Calculated properties

r2SCAN+rVV10 gives non-polar orthorhombic (Pbcn) HfO2 with Sc on 6.25% of the cation sites and H on 3.12% of the anion sites (stress-free, one quasi-random Hf30Sc2O62H2 cell) (remark: not checked against measurements) an energy relative to the polar Pca21 phase of 80.3 meV per formula unit.
r2SCAN predicts that I trapped at a vacancy of Ti in TiSi2 (Fddd) (I next to 4 Ti and 10 Si, one Si atom moved from its own site to a site of Ti, including the vacancy's formation, I taken from I2 gas, removed Ti referred to the pure element) (remark: not checked against measurements) has a solution energy (without zero-point energy) of 6.59 eV and a solution energy (with zero-point energy) of 6.62 eV.
ωB97M-V//r2SCAN+rVV10 predicts that the reaction Hf(HCOO)4* → Hf vacancy + Hf(HCOO)4(g) at a top Hf atom (originally bonded to 6 F; already out on the surface, 6.3 Å from its lattice site) on fluorinated monoclinic HfO2(-111), with 18.3 F per nm² (in a rebuilt form of the surface, 1.31 nm² cell) (remark: not checked against measurements; the last uptake includes an O atom's return to its site; the surface has many rebuilt forms, and lower ones may exist; the surface is metastable, as it has a lower form) has a desorption energy of the etch product of 4.42 eV.
r2SCAN on r2SCAN+rVV10 geometries gives a surface Ir atom (bonded to 9 Ir, and to N of the adsorbate; 1.1 Å below the adsorbate-free surface's top heavy atom) beside intact adsorbed HNEt2 on Ir(111), with a quarter layer of O in fcc hollows (2×2) (coverage 0.98 per nm²) a Bader charge of Ir (ground state) of 0.12 e and a Bader charge of Ir (with the core hole, counting its charge) of -0.05 e.
PBEsol on HSE06 geometries predicts that the N–Ti complex (NO–TiZr) in monoclinic ZrO2 (P21/c) (charge +2, spin 1/2, on the O site with 3 Zr at a mean 2.09 Å, about C1 symmetry, nucleus: Zr with 7 O at 2.02 to 2.29 Å, 3.07 Å from the atom with the most spin) (remark: not checked against measurements; the sign means little, as η is near 1) has a quadrupole coupling eQVzz/h of ⁹¹Zr of 28.2 MHz.
rev-vdW-DF2//r2SCAN+rVV10 gives the etch step ClF3(g) → ClF (on 1 As) + 2 F (each on 1 Ga) (ClF3 breaking its Cl-F bond) on unpassivated GaAs(110) surface (simulation box with 1.35 nm² in-plane area) (remark: not checked against measurements; a lower product lies off this path) a reaction energy (from the separated reactants to the product) of -4.00 eV.
PBEsol ΔSCF on r2SCAN+rVV10 geometries predicts that a surface O atom (bonded to 2 Hf, and to Si of the adsorbate; 1.2 Å below the adsorbate-free surface's top heavy atom) beside reacted Si2Cl6 (split into Cl4Si2 (on O) and 2 × Cl (on Hf)) on hydroxylated monoclinic HfO2(-111), with 2.3 terminal OH, 2.3 bridging OH and 2.3 H2O per nm² (coverage 0.76 per nm²) (remark: its lab check passed, but had no case like this; other products may be lower) has a core-level O 1s binding energy (from the vacuum level of the adsorbate-free surface, calibrated to one measured line) of 535.91 eV and a core-level O 1s binding-energy shift (relative to the substrate's own line) of 1.03 eV.
r2SCAN gives C replacing O, plus added H, near the interface of an amorphous HfO2 layer on amorphous InGaZnO4 (a-InGaZnO4 side of interface 1, d = 6.7 Å) (remark: one site in one model; a metastable level in HSE06; the glass itself may hold the carrier; the same calculation in HSE06 missed its lab check) a transition level above valence band of amorphous InGaZnO4 (0/-1) of 1.14 eV.
r2SCAN predicts that the 14 O atoms (those within 4 Å of the defect) at an O vacancy holding one H (charge +1; as H on metal; the missing O was bonded to 1 Ga and 3 Zn; nearest metals Ga at 1.7 Å, Zn at 2.0 Å, Zn at 2.1 Å, Zn at 2.6 Å and Zn at 3.4 Å) in amorphous In-Ga-Zn oxide (In:Ga:Zn = 1:3:6) (remark: not checked against measurements; a learned potential made the glass; without the cell's charged background, about 0.2 eV higher per unit of positive charge) has a mean initial-state O 1s binding-energy shift (relative to the same atoms without the defect) of 0.08 eV.
r2SCAN ΔSCF on r2SCAN+rVV10 geometries gives a C atom (in C2H6In; bonded to 3 H and In; one of 2 alike) of the adsorbed product of the step O-H* + InMe3 → O-InMe2* + CH4 on hydroxylated wurtzite ZnO(10-10), with 3.0 terminal OH, 3.0 bridging OH and 3.0 H2O per nm² (coverage 0.75 per nm²) (remark: its lab check passed, but had no case like this; the product may have lower forms) a core-level C 1s binding energy (from the vacuum level of the adsorbate-free surface, calibrated to one measured line) of 288.66 eV.
CCSD(T) with measured sublimation enthalpies gives the reaction PtF6(g) + 3 chd(g) → Pt(s) + 3 C6H6(g) + 6 HF(g) (chd: 1,3-cyclohexadiene) a reaction enthalpy at 298 K of -12.20 eV.
r2SCAN on r2SCAN+rVV10 geometries predicts that a surface Si atom (bonded to 2 Si and Ge, and to S of the adsorbate; 0.7 Å below the adsorbate-free surface's top heavy atom) beside intact adsorbed EtSH on adsorbate-free (100) surface of Si0.5Ge0.5 with p(2×2)-ordered tilted dimers (at a coverage of 0.82/nm²) (remark: one random arrangement of the alloy) has a Bader charge of Si (ground state) of 0.18 e and a Bader charge of Si (with the core hole, counting its charge) of -0.65 e.
PBEsol gives ordered N-for-Si substitution (1 per 16 Si sites) in Si (Fd-3m) (neutral Si15N supercell, space group R3m, (111)[11-2] shear, all other stress components relaxed) (remark: the structure may change to another form before the highest stress; the cell distorts with no load, and only one orientation of that was followed) a true shear stress (at 32.8% shear strain) of 3.83 GPa.
r2SCAN gives the Ge–Na complex (Ge_Si–Na_i) in low quartz (SiO2) (N↑ − N↓ equivalent to 0 μB at q = +1 and 1 μB at q = 0, higher-lying local minimum at q = +1) (remark: one charge is never the lowest (negative U); such values missed their lab check) a relaxation energy (charge +1, from the geometry of charge 0) of 2.75 eV.
RPBE//r2SCAN+rVV10 predicts that the removal of one surface atom as RhF(g) on clean Rh(100) surface after uptake of 20.9 F atoms/nm² (periodic surface cell, 1.15 nm² in area) (remark: not checked against measurements; a rebuilt layer, which a real surface needn't reach; an upper bound; its electronic state is in doubt; r2SCAN+rVV10's magnetism here may be an artefact) has a removal energy (at the easiest site found, with any ligands taken from the surface) of 3.94 eV.
HISS predicts that V_O defect in the interface region of HfO2 on GaAs(110) (0.8 Å into the amorphous HfO2 from interface 1, the upper (110) face of GaAs against HfO2, at a site bonded to 1 Ga + 2 Hf) (remark: one site in one model; shallow levels aren't counted) has a stable charge with the Fermi level at the VBM of GaAs of 0.00 e and a stable charge with the Fermi level at the CBM of GaAs of -2 e.